According to r²SCAN, an aluminum atom occupying a gallium lattice site in Pt₄Zn₃Ga (C2/m, No. 12) (1 of 4 replaced) has a lattice parameter a of 5.687 Å, a b-axis lattice constant of 5.682 Å, a lattice parameter c of 7.606 Å, an average bond length at the dopant site (12 nearest neighbors) of 2.711 Å and a change in average atomic volume of -0.156 %.
According to r2SCAN+D3(BJ)-ATM+SOC, a mercury atom occupying an indium lattice site in ordered In₀.₈Al₀.₂As (I-4, No. 82) (1 of 16 replaced) (remark: doubtful: it includes the strain energy of another functional's geometry) has a substitutional energy of 1.46 eV.